r2SCAN meta-GGA predicts that LiAgIn2S4 (I-42m) has a calculated VBM–CBM gap of 1.50 eV.
r2SCAN + spin-orbit coupling gives Hf6Co5Cu (Immm) an orbital moment per Cu atom (M ∥ a) of 0.010 Bohr magnetons and a m_L(Cu) with spins along the c direction of 0.012 Bohr magnetons.